PW91 gives the (11-20) surface plane of wurtzite MgTe (6.8 Å thick film) a valence band maximum below the vacuum level of 5.75 eV.
DFT-PBEsol gives F substituting for O (site 2 of 4) in HfZr2TiO8 in P2 (1 in 32) a substitutional energy of 0.44 eV.
DFT-PBE gives the (11-20) surface plane of SnGeSeTe in R3m (6.3 Å thick film) a CBM depth below vacuum of 4.17 eV.
DFT-PBEsol gives the (10-10) surface of Pb3S2Se in P-3m1 (3.7 Å film) a valence band maximum below the vacuum level of 4.37 eV.